First-principles data

Crystal; Symmetry; Theory; Result
TaRuPt2; I4/mmm; r²SCAN; "EFG tensor eigenvalue Vzz for Ta -4.37 ×10²¹ V/m²; asymmetry parameter of the electric field gradient at Ta 0.00; magnitude of the Ta quadrupole coupling constant 335 MHz; highest zero-field quadrupole resonance frequency of the Ta nuclei 71.8 MHz; EFG tensor eigenvalue Vzz for Ru -9.16 ×10²¹ V/m²; asymmetry parameter of the electric field gradient at Ru 0.00"
ordered Zr1.5Ti0.5Rh; P4mm; r²SCAN; "elastic modulus c11 217 GPa; elastic modulus c12 119 GPa; elastic modulus c13 115 GPa; elastic modulus c33 192 GPa; elastic modulus c44 66.6 GPa; elastic modulus c66 55.7 GPa"
C16H28Cl6MnN4; P-1; r2SCAN+rVV10; electron effective mass m* 3.60 m_0
hexagonal Laves phase ZrV2; -; r²SCAN; "reflectivity for light of wavelength 450 nm 59 %; reflectivity for light of wavelength 550 nm 62 %; reflectivity for light of wavelength 633 nm 65 %; reflectivity for light of wavelength 650 nm 64 %"
SnF3; Fm-3m; r²SCAN; "bulk/shear modulus ratio 3.54; vl 4.61 km s⁻¹; shear-wave speed cs 2.09 km s⁻¹; mean sound speed 2.36 km s⁻¹; Debye temperature (ΘD) 256 K; κL,min 0.65 W/mK"
LaBiSnO6; P-31c; r²SCAN; "O 2p orbital occupancy per atom 4.9; occupied O 2p band center relative to the valence band maximum -1.54 eV"
AgSbTe; C2/m; r2SCAN+rVV10; "lightness (L*) 77; CIELAB red-green coordinate a* 0.00; b* (CIELAB color) -2; chroma (C*ab) 2"
Ta3AlC2 MAX phase; -; r²SCAN; "reflectivity for light of wavelength 450 nm 57 %; reflectivity for light of wavelength 550 nm 61 %; reflectivity for light of wavelength 633 nm 57 %; reflectivity for light of wavelength 650 nm 56 %"
CsAmCl3; P4/mbm; r2SCAN+rVV10; electron effective mass m* 0.39 m_0
ordered Sr0.5Ca0.5PdGa; P-3m1; r²SCAN; "shear modulus μ 14.6 GPa; tensile modulus 40.2 GPa; Poisson ratio 0.38; crystal density 5.83 g/cm^3; bulk modulus −V(∂P/∂V) 40.5 GPa; Ranganathan–Ostoja-Starzewski anisotropy index 2.0"
Sr2Ca3Pd2; C2/m; r²SCAN; ρλ along the worst axis 43.1 ×10⁻¹⁶ Ω m²
Ca8As5H; I-4; r2SCAN+rVV10 shifted to the HSE06 gap; "ordinary refractive index at 589 nm 3.28; index of refraction for c-polarized light (589 nm) 3.37"
C22H28K2O14; P-1; r2SCAN+rVV10; "in-plane conduction-band effective mass 4.7 m_0; m*_DOS (electrons) 6.1 m_0; effective density of states in the conduction band at 300 K 3.8e+20 cm⁻³; CB1–CB2 separation 0.39 eV; density-of-states mass md* for holes 14 m_0; effective density of states in the valence band at 300 K 1.3e+21 cm⁻³"
AgCuFeO4; C2/m; r2SCAN+U; "elastic modulus c44 14.4 GPa; elastic modulus c55 32.9 GPa; elastic modulus c66 27.7 GPa; elastic modulus c15 -0.8 GPa; elastic modulus c25 11.3 GPa; elastic modulus c35 -9.7 GPa"
Cs2Co3CrF12; R-3m; HSE06; theoretical band gap in one spin channel 6.47 eV
Sc4Ru2Cu; R-3m; r²SCAN; "absorption cross section per particle volume (C_abs/V) for a small sphere immersed in water, 400 to 700 nm 16 μm²/μm³; absorption cross section per particle volume (C_abs/V) for a small sphere immersed in water, 700 to 1350 nm 4.7 μm²/μm³"
RbAs2F7; P1; r2SCAN shifted to the HSE06 gap; "direct absorption onset at α = 1 μm⁻¹ 6.54 eV; theoretical E_onset − Eg 0.07 eV; direct absorption onset at α = 10 μm⁻¹ 6.63 eV; coefficient of direct absorption for 589 nm light 0.00 per μm; photovoltaic efficiency limit of a 0.5 μm film from direct optical transitions 0.0 %"
NdAu2Ge2; I4/mmm; r²SCAN; "absorption cross section per particle volume (C_abs/V) for a small sphere immersed in water, 400 to 700 nm 14 μm²/μm³; absorption cross section per particle volume (C_abs/V) for a small sphere immersed in water, 700 to 1350 nm 5.8 μm²/μm³"
C12H13BrO3; P2_1; r2SCAN+rVV10; "average volume of carbon atoms by Bader partitioning 8.7 Å³; average volume of hydrogen atoms by Bader partitioning 6.1 Å³; average volume of oxygen atoms by Bader partitioning 14.7 Å³; average volume of bromine atoms by Bader partitioning 35.0 Å³"
LaMnGa3; I-4m2; r²SCAN; "lightness (L*) 78; CIELAB red-green coordinate a* 1; b* (CIELAB color) -1; chroma (C*ab) 2"
Ta4CoSi; I422; r²SCAN; "magnitude of the Co quadrupole coupling constant 17.8 MHz; highest zero-field quadrupole resonance frequency of the Co nuclei 3.81 MHz; EFG tensor eigenvalue Vzz for Si 1.52 ×10²¹ V/m²; asymmetry parameter of the electric field gradient at Si 0.00"
La2Co3CuGe4; P-4m2; r²SCAN; "EFG tensor eigenvalue Vzz for La 5.77 ×10²¹ V/m²; asymmetry parameter of the electric field gradient at La 0.43; magnitude of the La quadrupole coupling constant 28.7 MHz; highest zero-field quadrupole resonance frequency of the La nuclei 6.03 MHz; EFG tensor eigenvalue Vzz for Cu 0.59 ×10²¹ V/m²; asymmetry parameter of the electric field gradient at Cu 0.00"
CaPd6As4; P-6m2; r²SCAN; "EFG tensor eigenvalue Vzz for Ca -1.33 ×10²¹ V/m²; asymmetry parameter of the electric field gradient at Ca 0.00; magnitude of the Ca quadrupole coupling constant 1.31 MHz; highest zero-field quadrupole resonance frequency of the Ca nuclei 0.281 MHz"
Nb4CoGa; P4/mcc; r²SCAN; "EFG tensor eigenvalue Vzz for Nb 5.55 ×10²¹ V/m²; asymmetry parameter of the electric field gradient at Nb 0.37; magnitude of the Nb quadrupole coupling constant 42.9 MHz; highest zero-field quadrupole resonance frequency of the Nb nuclei 7.07 MHz; EFG tensor eigenvalue Vzz for Co 3.07 ×10²¹ V/m²; asymmetry parameter of the electric field gradient at Co 0.00"